{"formula": "Ba₂SrMg", "sg": "P4/mmm, no. 123", "case": "in the Ba₂SrZn lattice", "xc": "r²SCAN", "ρ_ph(300 K) in the ab plane [uOhm cm]": 65.77, "c-axis ρ_e-ph at 300 K [uOhm cm]": 110.0, "electron-phonon mass enhancement parameter λ": 0.544, "electron mean free path (EMFP) at 300 K [nm]": 3.678}
{"formula": "Hf₂VAu", "sg": "P4/mmm, no. 123", "case": "in the Ti₂VAu lattice", "xc": "r²SCAN", "ρ_ph(300 K) in the ab plane [uOhm cm]": 21.37, "c-axis ρ_e-ph at 300 K [uOhm cm]": 26.27, "electron-phonon mass enhancement parameter λ": 0.604, "electron mean free path (EMFP) at 300 K [nm]": 3.856}
{"formula": "TiCo₂ZnGe₂", "sg": "P3̄m1, no. 164", "case": "in the ScCo₂ZnGe₂ lattice", "xc": "r²SCAN", "ρ_ph(300 K) in the ab plane [uOhm cm]": 43.11, "c-axis ρ_e-ph at 300 K [uOhm cm]": 44.90, "electron-phonon mass enhancement parameter λ": 0.373, "electron mean free path (EMFP) at 300 K [nm]": 4.025}
{"formula": "Pd₂CuZn₅", "sg": "I4/mmm, no. 139", "xc": "r²SCAN", "ρ_ph(300 K) in the ab plane [uOhm cm]": 8.142, "c-axis ρ_e-ph at 300 K [uOhm cm]": 7.801, "electron-phonon mass enhancement parameter λ": 0.407, "electron mean free path (EMFP) at 300 K [nm]": 11.14}
{"formula": "MgYLa₂O", "sg": "P4/mmm, no. 123", "xc": "r²SCAN", "ρ_ph(300 K) in the ab plane [uOhm cm]": 50.14, "c-axis ρ_e-ph at 300 K [uOhm cm]": 48.20, "electron-phonon mass enhancement parameter λ": 0.638, "electron mean free path (EMFP) at 300 K [nm]": 3.195}
{"formula": "ScPd2Mg2", "sg": "P-3m1", "case": "on the lattice of ScPd2In2", "xc": "r²SCAN", "ρ_ph(300 K) in the ab plane [uOhm cm]": 15.44, "c-axis ρ_e-ph at 300 K [uOhm cm]": 15.05, "electron-phonon mass enhancement parameter λ": 0.339, "electron mean free path (EMFP) at 300 K [nm]": 8.638}
{"formula": "Zr₃NiAuCuAl₃", "sg": "P6̄, no. 174", "xc": "r²SCAN", "ρ_ph(300 K) in the ab plane [uOhm cm]": 139.3, "c-axis ρ_e-ph at 300 K [uOhm cm]": 39.28, "electron-phonon mass enhancement parameter λ": 0.323, "electron mean free path (EMFP) at 300 K [nm]": 4.652}
{"formula": "PtAu₂In", "sg": "I4̄m2, no. 119", "xc": "r²SCAN", "ρ_ph(300 K) in the ab plane [uOhm cm]": 13.69, "c-axis ρ_e-ph at 300 K [uOhm cm]": 7.815, "electron-phonon mass enhancement parameter λ": 0.415, "electron mean free path (EMFP) at 300 K [nm]": 11.18}